DFT results

At the r²SCAN+D3(BJ) level, V2Se (P4/nmm) (on the lattice of V2Te) shows a minimum optical phonon frequency ω$_{min}$ at the Γ point (imaginary modes negative) of -31.20 cm⁻¹.

According to r2SCAN, Rb$_{2}$SnHg$_{2}$Te$_{4}$ (C2/m) has a crystallographic density D$_{x}$ of 6.027 g/cm^3, an avg. NN distance r$_{NN}$ of 3.074 Å, a unit-cell parameter a of 17.25 Å, a b-axis length of 4.692 Å, a cell length c of 8.672 Å and an interaxial angle β in the conventional cell of 109.4 deg.

At the PBEsol level, RbPdH3 (P63/mmc) shows a near-Fermi-level density of states (DOS, window half-width ≈ 0.2 eV) of 0.106 states/eV per atom, a G$_{Hill}$ of 12.51 GPa, a Young's modulus E in the Hill approximation of 32.46 GPa, an elastic tensor component C$_{11}$ of 33.05 GPa, an elastic tensor component C$_{12}$ of 14.41 GPa and an elastic tensor component C$_{13}$ of 4.44 GPa.

At the PBEsol level, BaGeP$_{2}$Se$_{8}$ (C2/m) shows a minimum optical phonon frequency ω$_{min}$ at the Γ point (imaginary modes negative) of -34.82 cm⁻¹.